hydroxylated alpha-Al<sub>2</sub>O<sub>3</sub> (0001) carrying 15.3 × 10¹⁴ bridging OH/cm², band of the O-H stretch of weakly hydrogen-bonded OH bonded to two Al (the higher in wavenumber of 2 such; one mode per cell) at the reacting site after the step O-H* + SiMe2(NMe2)2 → O-SiMe2(NMe2)* + HNMe2, in-plane cell area of 1.4 nm²; rev-vdW-DF2 (remark: not checked against measurements; the product may have lower forms); integrated IR absorption intensity per cell, polarised along the surface normal 34 km/mol
cubic yttrium(III) oxide, V<sub>O</sub> center, charge -1, spin 1/2, about C1 symmetry, nucleus: Y with 5 O at 2.28 to 2.30 Å, 4.0 Å from the atom with the most spin; HSE06 (remark: hardly checked against measurements for such a metal; the orbital term is left out, and may be large; the isotropic part lacks core polarization); ⁸⁹Y hyperfine A-tensor eigenvalue of smallest magnitude -46.5 MHz; ⁸⁹Y hyperfine A-tensor eigenvalue of second-largest magnitude -48.8 MHz; ⁸⁹Y HFC principal value (largest in magnitude) -55.2 MHz
amorphous InGaZnO4, Ga atom (bonded to 5 O; to 6 O without the defect; 2.26 Å from the defect) at an O vacancy holding two H (charge +2; as one H on metal and a hydroxyl; the missing O was bonded to 2 In, 1 Ga and 1 Zn; nearest metals In at 2.0 Å, Zn at 2.1 Å, Ga at 2.3 Å, In at 2.8 Å and Zn at 3.2 Å); LAK on r2SCAN geometries (remark: such values missed their lab check; a learned potential made the glass); C_Q (e²qQ/h) of ⁷¹Ga 19.1 MHz
disilicon dinitride oxide (Si<sub>2</sub>N<sub>2</sub>O) [Cmc2<sub>1</sub>, orthorhombic], C<sub>N</sub>-V<sub>N</sub> complex, charge -1, spin 1/2, about C1 symmetry, nucleus: N with 3 Si at 1.70 to 1.77 Å, 4.47 Å from the atom with the most spin; HSE06; isotropic ¹⁴N hfcc 17.7 MHz; ¹⁴N dipolar HFCC A<sub>dip</sub> (A∥ = A<sub>iso</sub> + 2A_dip) 2.80 MHz; quadrupolar coupling constant C<sub>Q</sub> for nitrogen-14 -2.12 MHz; nuclear quadrupole coupling asymmetry η 0.11; net spin within the atom's Voronoi cell 0.056 electrons; N<sub>s</sub>↑ − N<sub>s</sub>↓ in the atom's PAW sphere 0.006 electrons
4H-carborundum [P6<sub>3</sub>mc, hexagonal], Mg<sub>C</sub> center, polytype 4H, Mg relaxed away from the quasi-cubic C position, defect charge +2, 2 unpaired electrons, 1×10²⁰ defects per cm³, phonon scattering by carriers excluded, mean over directions; r2SCAN + T-matrix and Boltzmann transport (remark: this method missed its lab check on dopants that give free carriers; the defect's scattering is probably a little low; leaves out scattering by the defect's spin or reorientation; may not be converged in the phonon mesh); κ<sub>lat</sub> at 300 K with boundary scattering (L = 20 nm) 21.6 W/m-K; κ<sub>lat</sub> at 300 K with boundary scattering (L = 100 nm) 42.4 W/m-K; κ<sub>lat</sub> at 300 K with boundary scattering (L = 1000 nm) 72.5 W/m-K
ALD surface step Hf(HN(CH<sub>3</sub>)<sub>2</sub>)(NH)* → Hf(NH)* + HN(CH<sub>3</sub>)<sub>2</sub>* on the Hf/N-terminated HfN(100) slab; RPBE//rev-vdW-DF2 (remark: the program warned about an electronic state); E<sub>a</sub> from the adsorbed reactant 1.11 eV
fluorine substituting for oxygen in amorphous indium gallium oxide with In:Ga = 3:1, O site, original bond lengths 1.97 Å (Ga) and 2.12, 2.19, 2.32 Å (In); HSE06 (relaxed in HSE06) (remark: a learned potential made the glass; not checked against measurements; one site in one model); (1+/1-) level's depth below the conduction band minimum -1.16 eV
silicon (space group Fd-3m) substitutionally doped with nitrogen to 7.7×10²⁰ atoms/cm³ (1.56 atomic percent), periodically repeated neutral impurity with 3m point symmetry, at the pure host's r2SCAN lattice constants; r²SCAN (remark: not checked against measurements; another form is close in energy, and other methods may prefer it); mean N nearest-neighbour bond length 2.173 Å; smallest first-neighbour distance around nitrogen 1.853 Å; max. N NN distance 3.132 Å; deviation of the nitrogen position from the ideal site 0.57 Å; magnetic moment per impurity atom 1 Bohr magnetons; mean nearest-neighbour distance at the substitution site in the pristine host 2.357 Å
S_Si substitution at the CSL Σ5 (210)[001] symmetric tilt boundary in CaF2-structured NiSi<sub>2</sub>, 1.30 nm² per solute atom; RPBE (remark: not checked against measurements; the cut leaves faces that lie above the crystal's plain ones); Rice-Wang strengthening energy per solute atom (positive = strengthening, negative = embrittling), solute in its most stable site on either fracture surface -1.61 eV
reaction H2* → 2 H* on Ru(0001) precovered with 1.9 dmpd per nm², 1.59 nm² cell, dmpd: 2,4-dimethylpentadienyl; RPBE//rev-vdW-DF2 (remark: the clean surface's cell may differ in width); change in transition-state energy from the clean surface, with both energies relative to the gas 0.28 eV
F transfer from adsorbed SiFI to the Si/Ti-terminated C54-TiSi<sub>2</sub>(131) surface (unit cell with a < b < c) to give SiI* and F*; harmonic transition-state theory on r2SCAN+rVV10//rev-vdW-DF2 (remark: the same calculation in rev-vdW-DF2 missed its lab check on barriers); base-10 logarithm of the forward reaction rate constant in s⁻¹ at 200 °C 11.0; base-10 logarithm of the forward reaction rate constant in s⁻¹ at 300 °C 11.3; base-10 logarithm of the forward reaction rate constant in s⁻¹ at 400 °C 11.6
unsupported 6-cation-layer HfO<sub>2</sub> (110) slab cleaved from the tetragonal P42/nmc phase, Miller indices based on a 3.6 × 3.6 × 5.2 Å unit cell, each surface carrying 2 extra O in peroxide form per 26 Å² cell; LDA on r2SCAN+rVV10 geometries (remark: not checked against measurements); surface energy γ (mean of both faces, relative to the crystal and free O2 at 0 K) 1.55 J m-2; ΔE vs. bulk m-phase (P21/c) and free O<sub>2</sub> at 0 K 534.8 meV per cation; E(parent bulk) − E(monoclinic P21/c bulk) 114.6 meV per cation; abs. face-to-face vacuum-level offset 0.01 eV
wurtzite Al<sub>0.67</sub>Sc<sub>0.33</sub>N alloyed with In at 8.33% of the cation sites, stress-free, Al<sub>28</sub>Sc<sub>16</sub>In<sub>4</sub>N<sub>48</sub> SQS supercell, one configuration; r2SCAN+rVV10; mean Born effective charge of aluminum at right angles to the c axis 2.65 e; average Born effective charge of Al, ∥ c 2.75 e; mean Born effective charge of scandium at right angles to the c axis 2.99 e; average Born effective charge of Sc, ∥ c 3.26 e; mean Born effective charge of indium at right angles to the c axis 2.69 e; average Born effective charge of In, ∥ c 3.00 e
AlPt [P2<sub>1</sub>3, cubic], V<sub>Al</sub> center; PBEsol + dilute-defect thermodynamics (remark: the same calculation in r2SCAN missed its lab check on diffusion in compounds); apparent defect formation energy at 300 °C, stoichiometric composition 1.83 eV; apparent defect formation energy at 300 °C, 0.2 at.% excess Al 2.97 eV; apparent defect formation energy at 300 °C, 0.2 at.% excess Pt 1.05 eV
oxygen vacancy (V_O) in the vicinity of the Al<sub>2</sub>O<sub>3</sub>/Al<sub>0.25</sub>Ga<sub>0.75</sub>N(0001) interface, z = 0.8 Å into the a-Al<sub>2</sub>O<sub>3</sub> from interface 1, Al<sub>0.25</sub>Ga<sub>0.75</sub>N Ga face (0001) against amorphous Al<sub>2</sub>O<sub>3</sub>, coordinated by 2 Al and 1 Ga; r²SCAN (remark: one site in one model; a nearby site is lower; a lower state of another sort isn't counted; a lower structure may be missing; the same calculation in HSE06 missed its lab check); effective correlation energy U for defect charge q = +1 -0.02 eV
gas-phase dissociative electron attachment e⁻ + BCl(OMe) → B(OMe) + Cl⁻; ωB97M-V//ωB97X-D3(BJ) (remark: not checked against measurements); thermodynamic threshold (T = 0 K) -0.56 eV
OH-terminated α-cristobalite SiO<sub>2</sub>(101), 4.9 single SiOH/nm², reaction O-H* + Si(nPr)Cl3 → O-Si(nPr)Cl2* + HCl (first ligand exchange), A = 1.63 nm² per surface cell; HSE06-D3(BJ)//r2SCAN+rVV10 (remark: r2SCAN+rVV10 missed its lab check on barriers; a higher saddle may lie on the way); activation energy from the adsorbed state 0.84 eV; apparent barrier referenced to separated reactants 0.13 eV; barrier for the back reaction of the adsorbed products 1.21 eV; E<sub>a</sub>,overall incl. desorption (largest energy increase from any state to a later one) 0.84 eV
hydroxylated rutile SnO2(110), with 4.7 terminal OH and 4.7 bridging OH per nm², reaction SiMe3(NMe2) → SiC5H15N(H)* (in which the surface's O-H bond parts, with what it took from the surface in brackets; SiMe3(NMe2) = (dimethylamino)trimethylsilane), 1.29 nm² cell; r2SCAN+rVV10 (remark: not checked against measurements; sensitive to the slab's thickness); reaction energy to the adsorbed products, relative to the separated reactants -1.00 eV
Al(C<sub>2</sub>H<sub>5</sub>)<sub>3</sub>* → Al(C<sub>2</sub>H<sub>5</sub>)<sub>2</sub>* + C<sub>2</sub>H<sub>5</sub>* on Al/Ir-terminated IrAl(110); optB88-vdW//rev-vdW-DF2 (remark: this method puts whole depositions too far uphill; a bond is so stretched that an adsorbate may be little more than its pieces); reaction energy for separately adsorbed reactants and products -0.36 eV
gaseous RuBr3⁺, triplet, cation of: ruthenium tribromide; ωB97X-D3(BJ) (remark: a ground state's spin is unsure); harmonic vibrational frequency of mode 1 of 6 (ascending order) 31 cm⁻¹; harmonic vibrational frequency of mode 2 of 6 (ascending order) 75 cm⁻¹; harmonic vibrational frequency of mode 3 of 6 (ascending order) 76 cm⁻¹; harmonic vibrational frequency of mode 4 of 6 (ascending order) 300 cm⁻¹; harmonic vibrational frequency of mode 5 of 6 (ascending order) 371 cm⁻¹; harmonic vibrational frequency of mode 6 of 6 (ascending order) 371 cm⁻¹
gaseous OCH3, name: methoxy radical; r2SCAN-D4//ωB97X-D3(BJ) (remark: this method's mean absolute error is over its lab check's limit); adiabatic electron affinity (EA_a) 1.39 eV
AlN(10-10), with one NH2 on each top Al and one H on each top N, after adsorbing 1.1 HF per nm², removal of one surface atom as NH3(g), 0.93 nm² cell; HSE06//r2SCAN+rVV10 (remark: not checked against measurements; an upper bound); removal energy at the easiest site found, with any ligands taken from the surface 0.19 eV
native copper oxide modeled as Cu<sub>2</sub>O(100) with 5.6 bridging OH nm⁻², reaction [C2H3O2]* + Hf(NMe2)4 → NMe2* + [C2H3O2]Hf(NMe2)3* (Hf(NMe2)4 = tetrakis(dimethylamido)hafnium) at a full inhibitor layer of acetic acid (bound by AcOH + OH* → C2H3O2* + H2O; 5.6 per nm²), A = 1.43 nm² per cell; r2SCAN+rVV10 (remark: an unconfirmed saddle); Bader charge on the reacting Cu atom in the transition state 0.71 e; Bader charge on the reacting O atom in the transition state -1.23 e; Bader charge on the reacting Hf atom in the transition state 2.50 e; Bader charge on the reacting N atom in the transition state -1.23 e
EtOH adsorbed on bare TiN(111), ending in Ti, coverage 1.08 per nm², reacted: split into C2H5O (on Ti) and H (on Ti), 1 O-H bond opened; rev-vdW-DF2 (remark: the same calculation in r2SCAN+rVV10 missed its lab check; other products may be lower); E<sub>ads</sub> for reactive adsorption from the gas phase (negative if exothermic) -4.30 eV
beta-Ga2O3 [C2/m], C on O's site next to interstitial H, charge +3, at a 3-fold site of O, C1 but nearly Cs symmetry, local vibrational mode: the 5th highest of 5; r²SCAN (remark: its lab check passed, but had no case like this; may lie within the host's longitudinal optical band); ν<sub>harm</sub> 827 cm⁻¹
La3Sn5 [Cmcm], r2SCAN structure, axes b < a < c; HSE06 + Boltzmann transport with a constant mean free path (remark: the same calculation in r2SCAN missed its lab check); weak-field ordinary Hall coefficient at 295 K with the magnetic field along the a axis -6.63 ×10⁻¹⁰ m³/C; ordinary Hall coefficient R<sub>0</sub> at 295 K in a weak field parallel to b (negative for electron-like carriers) -11.9 ×10⁻¹⁰ m³/C; low-field ordinary R<sub>H</sub> (295 K, H ∥ c) -3.78 ×10⁻¹⁰ m³/C; orientationally averaged weak-field ordinary Hall coefficient at 295 K -7.45 ×10⁻¹⁰ m³/C
the gas-phase dissociative electron attachment e⁻ + Si2H4 → Si2H3 + H⁻, parent molecule: disilene; ωB97M-V//ωB97X-D3(BJ) (remark: not checked against measurements); thermodynamic threshold (T = 0 K) 2.51 eV
a regular Hf-O bond near the interface of orthorhombic Hf0.5Zr0.5O2(100) on amorphous SiO2, 0.2 Å into the orthorhombic Hf0.5Zr0.5O2 from interface 1, total charge 0, reaction: among the atoms of Hf-O + H2O, a step that breaks Hf-O, O-Si and O-H and forms O-H; RPBE (remark: one path at one site in one model; not checked against measurements); energy of the reaction-path starting point relative to the neutral site and H<sub>2</sub>O at infinite separation -0.45 eV; ΔE<sub>FS</sub> vs. neutral site + H<sub>2</sub>O(g) -0.33 eV
amorphous In-Zn oxide (In:Zn = 1:1), In atom (bonded to 5 O at 2.06 to 2.21 Å), defect-free, quenched sample 4; r²SCAN (remark: such values missed their lab check, which had only other elements; a learned potential made the glass); ¹¹⁵In quadrupolar coupling constant C_Q 201 MHz; asymmetry parameter of the nuclear quadrupole interaction 0.84
clean NiSi(010) surface (indexed in Pnma with b as the shortest axis), surface Ni atom (bonded to 4 Si, and to Cl of the adsorbate; 0.2 Å above the adsorbate-free surface's top heavy atom) beside reacted SiMeCl3 (split into CH3Cl2Si (on Ni and Si) and Cl (on Si)), adsorption density 0.89 nm⁻²; PBEsol ΔSCF on r2SCAN+rVV10 geometries (remark: its lab check passed, but had no case like this; the thin slab distorts; the surface is metastable, as it has a lower form; other products may be lower); Ni 2p3/2 BE shift from the substrate signal -0.86 eV
SiH3(NMe2) adsorbed on bare Si(100), with buckled dimers (p(2×2)), not dissociated, surface concentration 0.85E14 cm-2; ωB97M-V//r2SCAN+rVV10 (remark: the same calculation in r2SCAN+rVV10 missed its lab check; at best metastable, as a reacted form is lower in r2SCAN+rVV10); E<sub>slab</sub>+ads − E<sub>slab</sub> − E<sub>ads</sub>,free -1.93 eV
gas-phase DI process [TaF<sub>5</sub>]2 + e⁻ → TaF<sub>5</sub> + TaF<sub>5</sub>⁺ + 2 e⁻; ωB97M-V//ωB97X-D3(BJ) (remark: not checked against measurements); thermodynamic threshold (T = 0 K) 14.57 eV